First-principles data

Compound & Symmetry & Functional & Shear modulus [GPa] & Young's modulus of elasticity [GPa] & Poisson ratio & Density [g/cc] & Bulk modulus [GPa] & Ranganathan–Ostoja-Starzewski anisotropy index \\
\hline
ZrNi$_{2}$Ga$_{5}$ & I4/mmm & r²SCAN & 72.4 & 182 & 0.26 & 7.98 & 126 & 0.06 \\
HfRhIrZn & F-43m & r²SCAN & 89.7 & 236 & 0.32 & 14.7 & 215 & 0.34 \\
MnVSbO6 & Pbcn & r2SCAN+U & 72.1 & 187 & 0.29 & 5.41 & 148 & 0.29 \\
EuC6 & P63/mmc & r²SCAN & 108 & 265 & 0.22 & 4.83 & 111 & 13 \\
Ti3TaMn2 & P4/mmm & r²SCAN & 48.0 & 128 & 0.33 & 8.15 & 126 & 0.38 \\
ZrTiRh & Imma & r²SCAN & 71.0 & 186 & 0.31 & 7.68 & 161 & 0.40 \\
Li$_{2}$MgIr & P$\bar{4}$3m & r²SCAN & 30.6 & 79.5 & 0.30 & 6.58 & 66.4 & 3.0 \\
MgTiAu$_{4}$ & P4/mmm & r²SCAN & 39.5 & 108 & 0.36 & 13.8 & 130 & 4.0 \\
HfNb$_{3}$Ga$_{2}$C$_{2}$ & P3m1 & r²SCAN & 112 & 279 & 0.24 & 8.69 & 180 & 0.13 \\
C4H9ClO2S & P21/c & r2SCAN+rVV10 & 5.7 & 15.0 & 0.31 & 1.54 & 12.3 & 1.7 \\
SnMoO$_{4}$ & I4$_{1}$md & r²SCAN & 98.2 & 258 & 0.31 & 6.55 & 227 & 1.8 \\
Y3ZrO & Pm-3m & r²SCAN & 40.1 & 101 & 0.26 & 5.32 & 71.2 & 1.3 \\
Zr$_{4}$AsN$_{2}$S & P$\bar{6}$m2 & r²SCAN & 101 & 255 & 0.26 & 6.74 & 178 & 0.30 \\
LiCaAlN2 & P21/c & r²SCAN & 96.8 & 228 & 0.18 & 2.98 & 118 & 0.18 \\
Rb2Co3S4 & Ibam & r²SCAN & 18.8 & 47.7 & 0.26 & 3.85 & 33.6 & 0.11 \\
Hf2NiCu3Al2 & P3m1 & r²SCAN & 84.5 & 214 & 0.27 & 9.29 & 152 & 0.10 \\
SrPt$_{2}$Zn$_{3}$ & P6/mmm & r²SCAN & 41.9 & 111 & 0.32 & 10.2 & 99.8 & 0.20 \\
clinopyroxene NaGe$_{2}$VO$_{6}$ & - & r2SCAN+U & 53.4 & 136 & 0.27 & 4.52 & 91.0 & 1.2 \\
PdIr$_{2}$F$_{9}$ & P321 & r²SCAN & 23.5 & 58.1 & 0.24 & 6.73 & 31.3 & 5.3 \\
BaMn$_{2}$Si$_{2}$O$_{7}$ & C2/c & r2SCAN+U & 32.8 & 84.6 & 0.29 & 4.15 & 65.3 & 0.43 \\
YCu$_{9}$Ag$_{2}$ & R$\bar{3}$m & r²SCAN & 46.2 & 124 & 0.34 & 8.70 & 127 & 0.08 \\
Cs$_{2}$ZnI$_{4}$ & Pnma & r2SCAN+rVV10 & 4.7 & 12.5 & 0.33 & 4.41 & 12.1 & 0.44 \\
YbPt & Pnma & r²SCAN & 36.6 & 97.3 & 0.33 & 14.1 & 92.9 & 0.61 \\
ScMn$_{6}$GaSn$_{5}$ & P$\bar{6}$m2 & r²SCAN & 52.4 & 125 & 0.19 & 7.28 & 66.1 & 0.14 \\